DFT results

Y2GaBi (Cmcm) by r²SCAN+rVV10 → states at the Fermi level per eV per atom of its element (Y 4d) 0.53, states at the Fermi level per eV per atom of its element (Ga 4s) 0.004, states at the Fermi level per eV per atom of its element (Ga 4p) 0.17, states at the Fermi level per eV per atom of its element (Bi 6s) 0.001, states at the Fermi level per eV per atom of its element (Bi 6p) 0.091
ThFe5P3 (Pnma) by r²SCAN → states at the Fermi level per eV per atom of its element (Th 6d) 0.25, states at the Fermi level per eV per atom of its element (Th 5f) 0.24, states at the Fermi level per eV per atom of its element (Fe 3d) 0.62, states at the Fermi level per eV per atom of its element (P 3p) 0.18
TlAgMnBr6 (P312) by r²SCAN+U+rVV10 → states at the Fermi level per eV per atom of its element (Tl 6s) 0.017, states at the Fermi level per eV per atom of its element (Tl 6p) 0.003, states at the Fermi level per eV per atom of its element (Ag 4d) 0.25, states at the Fermi level per eV per atom of its element (Mn 3d) 0.009, states at the Fermi level per eV per atom of its element (Br 4p) 0.093
inverse Heusler Fe2RuGe by r²SCAN → states at the Fermi level per eV per atom of its element (Fe 3d) 0.66, states at the Fermi level per eV per atom of its element (Ru 4d) 0.63, states at the Fermi level per eV per atom of its element (Ge 4s) 0.013, states at the Fermi level per eV per atom of its element (Ge 4p) 0.14